Compound; Space group; Case; Theory; Remark; Result
Ga2BN2P; Imm2, #44; (100)-oriented surface, 9.6 Å thick film; r²SCAN; -; E_vac − E_VBM 5.52 eV
distrontium silicate (Sr2SiO4); Fddd, #70; (001)-oriented surface, 9.7 Å thick film; r2SCAN+D4; doubtful: it includes the strain energy of another functional's geometry; E_surf 0.89 J m-2
BaHfAu2Ga2; P-6m2, #187; (11-20)-oriented surface, 8.9 Å thick film; PBEsol; -; work function 3.67 eV
FeCoNi3; Cmcm, #63; (001)-oriented surface, 3.5 Å thick film; HSE06; doubtful: the run may have ended in a false, metastable or unconverged electronic or spin state; work function 4.48 eV